Calculated properties

K3WO3F3 (space group R3)
functional: r2SCAN
electron effective mass: 2.81 m0

In2OTe2 (space group I41md)
functional: PBEsol
electron effective mass: 0.13 m0

Rb2CaCdF6 (space group Fm-3m)
functional: PBEsol
electron effective mass: 0.53 m0

LuOH (space group R-3m)
functional: AM05
electron effective mass: 0.70 m0

Be2Si2Bi3Sb (space group C2)
functional: SCAN+rVV10
electron effective mass: 0.15 m0

Ca2SnS3 (space group P-3m1)
functional: PBEsol
remark: doubtful
electron effective mass: 0.32 m0

Pb3CdSe3Te (space group R3m)
functional: optB88-vdW
remark: doubtful
electron effective mass: 0.19 m0

CsKH2S2 (space group Pm)
functional: r²SCAN+SOC
electron effective mass: 0.41 m0

PbZn3TeSe2S (space group Pm)
functional: LDA
electron effective mass: 0.29 m0

Sr2Ag2MgO2Se2 (space group I4/mmm)
functional: r2SCAN
electron effective mass: 0.23 m0

Cs3K2AuSb2 (space group R-3m)
functional: rVV10
electron effective mass: 0.18 m0

Pt2Si2S3O3 (space group Cm)
functional: SCAN+rVV10
electron effective mass: 0.79 m0

LuSi2NbO8 (space group I-4)
functional: r²SCAN+rVV10
remark: doubtful
electron effective mass: 5.80 m0

K2ThSnSe4 (space group P2/m)
functional: WC
electron effective mass: 0.86 m0

LuNbO4 (space group P4/nbm)
functional: AK13
electron effective mass: 3.72 m0

BaScAgS2Se (space group Cmcm)
functional: r2SCAN
electron effective mass: 0.95 m0

CaCu2SiTe4 (space group I-42m)
functional: PBEsol
electron effective mass: 0.52 m0

AgMg2AlS4 (space group I-42m)
functional: WC
electron effective mass: 0.23 m0

RbAgZnS2 (space group C2/c)
functional: r2SCAN
electron effective mass: 0.22 m0

MgCd2ZnS2O2 (space group Pm)
functional: PBEsol
electron effective mass: 0.16 m0

beta-SrCN2 (space group R-3m), at 8 GPa
functional: LDA
electron effective mass: 0.56 m0

Ga2BAs2Sb (space group Imm2)
functional: r²SCAN-L
electron effective mass: 0.18 m0

Na4H4TeS3 (space group P1)
functional: LDA
electron effective mass: 0.25 m0

Ca4SiGe (space group R-3m)
functional: HLE17
electron effective mass: 0.64 m0

As2OSe2 (space group C2/m)
functional: HSE06+D3(BJ)
electron effective mass: 0.59 m0

Zn2HfO4 (space group Cmmm)
functional: LDA
electron effective mass: 0.32 m0

Au2BrI (space group P-421m)
functional: LDA
electron effective mass: 0.50 m0

BeSiSb2 (space group I-42d)
functional: HISS+SOC
electron effective mass: 0.31 m0

SrLu2S4 (space group Fd-3m)
functional: r2SCAN
electron effective mass: 0.51 m0

Sr4Mg4Si3Ge (space group Pm)
functional: mBJ
electron effective mass: 0.46 m0

Cd2P2O7 (space group C2/m)
functional: r2SCAN
electron effective mass: 0.42 m0

SnGeSeTe (space group R3m)
functional: LDA
electron effective mass: 0.33 m0